r²SCAN predicts that Zr₂HfCa₂C₃O₂ [I4/mmm] has a magnetization M of 0.00 μ_B/atom.
HSE06 gives anti-K2NiF4-type Ca₄As₂O a calculated direct gap E_g^dir of 2.20 eV and a calculated E_g (with SOC) of 1.86 eV.
r²SCAN gives CdHg₈PbTl₂Cs₄S₁₆ [F222] a B_0 of 16 GPa.
r²SCAN gives Zr₂CN [P4/nmm] a magnetization M of 0.00 μ_B/atom.